DFT results

* monoclinic BiSb$_3$Te$_6$ (Pm): DFT (LDA) atomic volume 32.4 Å^3/atom
* orthorhombic barium copper oxide (Ba$_2$CuO$_3$) (Immm), (010) slab, t$_{film}$ = 8.2 Å: DFT-PBEsol conduction band minimum below the vacuum level 2.50 eV